We ran DFT (PBEsol) on MgCd7S8 (P3m1) and found that its harmonic mean of the directional hole effective masses is 0.386 m_e, its modulus of rigidity (Hill average) is 17.29 GPa, its isotropic Young's modulus in the Voigt–Reuss–Hill (VRH) scheme is 47.38 GPa, its elastic tensor component C11 is 85.09 GPa and its elastic tensor component C12 is 51.74 GPa.
When Cs4AuCl3 (Pm-3m) is calculated with N12-SX, the harmonic mean of the directional hole effective masses is 0.555 m_e.
We ran HLE16 on CsLiZnSe2 (I-4m2) and found that its harmonic mean of the directional hole effective masses is 1.086 m_e.
We ran DFT (r2SCAN) on CsLaO2 (R-3m) (remark: doubtful) and found that its harmonic mean of the directional hole effective masses is 1.168 m_e.
We ran DFT (LDA) on MgZnCdSe3 (P1) and found that its harmonic mean of the directional hole effective masses is 0.257 m_e.
We ran DFT (PBEsol) on Li2SiS3 (Cc) (remark: doubtful) and found that its harmonic mean of the directional hole effective masses is 1.965 m_e.
When Sr2ZrTiO6 (Pm) is calculated with AM05, the harmonic mean of the directional hole effective masses is 2.842 m_e.
We ran r2SCAN+D3(BJ)-ATM on aluminium niobate (P2/c) (remark: doubtful) and found that its harmonic mean of the directional hole effective masses is 1.994 m_e.
When Li3NbSeTe3 (R3m) is calculated with WC, the harmonic mean of the directional hole effective masses is 0.347 m_e.
When TiSn2S6 (C2/m) is calculated with r2SCAN+D3(BJ), the harmonic mean of the directional hole effective masses is 0.707 m_e.
We ran DFT (r2SCAN) on Cd3ZnHgSe3Te2 (Cm) and found that its harmonic mean of the directional hole effective masses is 0.424 m_e, its highest Γ-point phonon frequency of the simulation cell is 199.4 1/cm and its excess enthalpy over a mechanical mixture of Cm Cd3Zn2Se3Te2 and Cm Cd3Hg2Se3Te2 is -1.006 meV per atom.
When Ba2YLuO5 (P1) is calculated with DFT (r2SCAN) (remark: doubtful), the harmonic mean of the directional hole effective masses is 0.964 m_e.
We ran DFT (PBEsol) on NaRbBi2O4 (C2) and found that its harmonic mean of the directional hole effective masses is 1.498 m_e.
When BaCa2Zn3O3S3 (R3) is calculated with DFT (r2SCAN), the harmonic mean of the directional hole effective masses is 0.512 m_e, the highest Γ-point phonon frequency of the simulation cell is 539.5 1/cm and the excess enthalpy over a mechanical mixture of P3m1 BaZnOS and P3m1 CaZnOS is -6.546 meV per atom.
We ran DFT (PBEsol) on ScGa5N6 (P3m1) and found that its harmonic mean of the directional hole effective masses is 0.555 m_e, its modulus of rigidity (Hill average) is 78.96 GPa, its isotropic Young's modulus in the Voigt–Reuss–Hill (VRH) scheme is 206.3 GPa, its elastic tensor component C11 is 311.9 GPa and its elastic tensor component C12 is 119.5 GPa.
When Cd6MgSe3Te4 (R3m) is calculated with DFT (r2SCAN), the harmonic mean of the directional hole effective masses is 0.294 m_e.
We ran TASK on NaLiBe2Sb2 (P-3m1) and found that its harmonic mean of the directional hole effective masses is 0.307 m_e.
We ran r2SCAN+SOC on InSb3N2As2 (P3m1) (remark: doubtful: the gap is so narrow that the bands may be inverted) and found that its harmonic mean of the directional hole effective masses is 0.199 m_e.
We ran DFT (PBEsol) on Y4Lu2WO12 (P-1) (remark: doubtful) and found that its harmonic mean of the directional hole effective masses is 2.115 m_e.
When ZrTiPt2Si2 (P-4m2) is calculated with LAK, the harmonic mean of the directional hole effective masses is 0.549 m_e.
We ran LDA+U on CsK4CuO2Se (P4/mmm) (remark: doubtful) and found that its harmonic mean of the directional hole effective masses is 2.736 m_e.
When BaCaGe4S10 (P1) is calculated with DFT (PBEsol), the harmonic mean of the directional hole effective masses is 0.559 m_e, the modulus of rigidity (Hill average) is 19.59 GPa, the isotropic Young's modulus in the Voigt–Reuss–Hill (VRH) scheme is 50.68 GPa, the Poisson's ratio from the Hill-averaged bulk and shear moduli is 0.293 and the isotropic aggregate VP is 4.263 km s⁻¹.
We ran GLLB-SC on CaGeTeSe (P2/m) and found that its harmonic mean of the directional hole effective masses is 0.749 m_e.
We ran DFT (PBEsol) on CsAgSnCl6 (P312) (remark: doubtful) and found that its harmonic mean of the directional hole effective masses is 5.052 m_e.
We ran DFT (LDA) on CsLiS (P-6m2) (remark: doubtful) and found that its harmonic mean of the directional hole effective masses is 0.924 m_e.
When H4CrO2Br2 (C2/m) is calculated with HLE16 (remark: doubtful), the harmonic mean of the directional hole effective masses is 2.840 m_e.
We ran r2SCAN+D3(BJ)-ATM on Rh4As4SO3 (Cm) and found that its harmonic mean of the directional hole effective masses is 0.675 m_e.
When NaKSe (R-3m) is calculated with DFT (LDA) (remark: doubtful), the harmonic mean of the directional hole effective masses is 2.098 m_e.
We ran r2SCAN+rVV10 on Ba5Au2O8 (I4/mmm) and found that its harmonic mean of the directional hole effective masses is 1.849 m_e.
When magnesium indium sulfide (I-4) is calculated with DFT (r2SCAN) (remark: doubtful), the harmonic mean of the directional hole effective masses is 0.604 m_e.
We ran mBJ on Be4CdS5 (I-4m2) (remark: doubtful) and found that its harmonic mean of the directional hole effective masses is 0.881 m_e.
When Rb2PoBr6 (I4/m) is calculated with SG4 (remark: doubtful), the harmonic mean of the directional hole effective masses is 1.714 m_e.